AlB3N2Sb2 (space group #156) by SevenNet-0 (machine-learned potential) -> formation energy from the elements 0.15 eV per atom
Ag2ClBr (space group #156) by vdW-DF-C09 -> formation energy from the elements -0.45 eV per atom
BaMnSb2 (space group I4/mmm) by MACE-MPA-0 (machine-learned potential) -> formation energy from the elements -0.48 eV per atom
Zr3Co3GeSi2 (space group #174) by AM05 -> formation energy from the elements -0.84 eV per atom
PbZnTe2 (space group #115) by SCAN -> formation energy from the elements -0.25 eV per atom
Li2CdSnSi2 (space group #160) by GGA-PBEsol -> formation energy from the elements -0.10 eV per atom
Al2PSb (space group P3m1) by PBE+D3(BJ) (remark: doubtful: it includes the strain energy of another functional's geometry) -> formation energy from the elements -0.24 eV per atom
Cr3Pd3C (space group #122) by GGA-PBE -> formation energy from the elements 0.14 eV per atom
Cd2SSe (space group #123), initially P4/mmm by TPSS -> formation energy from the elements -0.51 eV per atom
CsVRe2O8 (space group #164) by PBE+U -> formation energy from the elements -2.19 eV per atom
Ca3GeS (space group #62) by r2SCAN+SOC (remark: doubtful: it includes the strain energy of another functional's geometry) -> formation energy from the elements -1.34 eV per atom
NbWMo2Se8 (space group P3m1) by GGA-PBEsol (remark: doubtful: it includes the strain energy of another functional's geometry) -> formation energy from the elements -0.71 eV per atom
Au2Ga3Al3 (space group #115) by PET-MAD-S 1.6 (machine-learned potential) -> formation energy from the elements -0.05 eV per atom
AuGaBr4 (space group #12) by LDA (remark: doubtful: it includes the strain energy of another functional's geometry) -> formation energy from the elements -0.69 eV per atom
MoSeTe (space group #156), P3m1 ordered phase, 7% dissimilar pairs by PBE+D2 (remark: doubtful: it includes the strain energy of another functional's geometry) -> formation energy from the elements -0.42 eV per atom
CuGaCl2Br2 (space group #8) by LDA -> formation energy from the elements -0.95 eV per atom